First-principles data

* [GeCl(OH)3] (solvent: water), four-coordinate tetrahedral, total spin 0: B3LYP-D4/C-PCM with no outer waters bond distance between Ge and Cl 2.153 Å, germanium–hydroxide bond length 1.771 Å